Computed values

According to GGA-PBEsol, CoNiGeSi (P4mm) ((100) in-plane biaxial strain of +1.5%) has a lattice parameter c of 4.850 Å, a ρ of 7.587 g/cc, a ⟨d_NN⟩ of 2.369 Å, a minimum first-shell distance around Co of 2.361 Å, a longest Co bond length in the first coordination shell of 2.714 Å and a (100) out-of-plane strain of -2.494 %.
Experimentally, AgInS2 (chalcopyrite, I-42d) has a band gap of 1.87 eV (300 K). At the GGA-PBE level, AgInS2 (Fdd2) shows a calculated band gap of 0.37 eV.